Simulation summary

According to PBEsol, CdRuNi$_{2}$C [P4/mmm] (+3% uniaxial strain along [100]) has a computed energy band gap of 0.00 eV.
At the HSE06 level, Hf$_{2}$GaC [R3m] (at 6 GPa) shows a computed energy band gap of 0.00 eV.